First-principles data

Task: estimate the harmonic transition-state theory on RPBE//rev-vdW-DF2 result for the reaction Ru(EtCp)(dmpd)* → Ru(dmpd)* + (EtCp)* on Ru(0001) precovered with 7.5 NH per nm² (1.59 nm² cell, dmpd: 2,4-dimethylpentadienyl) (remark: the layer has a lower arrangement that the search missed; DFT didn't follow the whole path; may be too fast, as any rise to the separated fragments isn't counted).
Answer: log₁₀ of the reaction probability per gas-surface collision at 300 °C, without blocking by the layer -30.9